DFT results

crystal; symmetry; functional; result; observed
Heusler Ni2TaGa; -; DFT-r2SCAN; "density 11.77 g/cm³; energy above competing phases 2 meV/atom; cohesive energy 5.39 eV/atom; states at Fermi level 0.48 per eV per atom"; -
vanadium dioxide (VO2); Pa-3, #205; DFT-PBE; "density 5.00 g/cm³; energy above competing phases 260 meV/atom; cohesive energy 5.99 eV/atom; states at Fermi level 0.96 per eV per atom"; "VO2 (P21/c): cohesive energy = 5.96 eV per atom (heats of formation); VO2 (monoclinic, P21/c): density = 4.65 g/cm³ (X-ray density)"
AgCd; R3, #146; DFT-r2SCAN; energy of formation -0.05 eV/atom; AgCd (Pm-3m): formation enthalpy = -10.9 kJ/mol (298 K)
Cu2TiSn; Fm-3m, #225; DFT-r2SCAN; "density 8.11 g/cm³; energy above competing phases 122 meV/atom; cohesive energy 4.00 eV/atom; states at Fermi level 0.48 per eV per atom"; -